PBEsol predicts that Zr2TaMn3 [P4/mmm] (+1.6% uniaxial strain along [001]) has a density of states within about 0.2 eV of the Fermi energy of 0.965 states/eV per atom, an elastic strain energy of 1.705 meV/atom and an axial stress under uniaxial loading (tensile positive) of 4.078 GPa.